Computed values

crystal  space group  case  method  result  experimental value
lithium gallium selenide (LiGaSe2)  No. 40  -  PET-OMat-S+D3(BJ) (machine-learned potential)  E_f -0.9 eV/atom  -
cadmium telluride (CdTe)  No. 194  -  DFT-PBE  density 6.837 g/cm³; mean nearest-neighbour (NN) spacing 3.078 Å; lattice parameter a 4.340 Å; lattice constant c 7.147 Å; average distance from the Cd site to its 8 nearest neighbors 3.202 Å  CdTe (cubic, F-43m): density 5.86 g/cm³
ordered Hf0.25Zr0.75O2  No. 12  -1.5% uniaxial strain along [010]  CHGNet 0.3.0 (machine-learned potential)  volume 13 Å^3/atom  -
ordered Si0.75Ge0.25  No. 115  -  DFT-PBE  volume 21 Å^3/atom  -
Cu4Zn4AsP3  P-43m  -  MACE-MPA-0 (machine-learned potential)  E_f -0.1 eV/atom  -
Co2Cu3Al intermetallic  No. 227  -  DFT-PBE  lattice parameter a 10.62 Å  -
alpha′-CoFe  -  -  AM05  magnetic moment per atom 2.2 Bohr magnetons per atom  saturation moment per atom 2.35 μB (CuZn type, 0 K, ordered state)
BaSrHf2O6  Fm-3m  -  DFT-PBE  volume 15 Å^3/atom  -
SnZr2MoS8  P3m1  -  rev-vdW-DF2  volume 21 Å^3/atom  -
hafnium iron tin germanide HfFe5Sn2Ge2  No. 8  +3% biaxial strain in the (100) plane  DFT-PBE  magnetic moment per atom 0.9 Bohr magnetons per atom  -
cadmium aluminum niobium sulfide Cd2AlNbS6  No. 146  -0.75% biaxial strain in the (11-20) plane  DFT-PBE  CBM effective mass 0.33 m_e  -
indium gallium aluminum phosphide In2GaAl2P5  No. 8  -2% biaxial strain in the (010) plane  DFT-PBE  energy relative to the unstrained structure 8.737 meV/atom; direction-averaged in-plane stress σip (positive for tension) -3.051 GPa  -
CdMg3S3Te  No. 156  +1% biaxial strain in the (0001) plane  DFT (r2SCAN)  CBM effective mass 0.24 m_e  -
SrWO3  Pm-3m  -  PET-OMAD-S (machine-learned potential)  volume 13 Å^3/atom  -
tantalum tin sulfide TaSnS4  No. 187  -  optB88-vdW  density of electronic states g(E) within roughly 0.2 eV on either side of the Fermi level 0.551 states/eV per atom  -
HfSe2Te2Zr  -  2D sheet  WC  computed electronic band gap 0.0 eV  -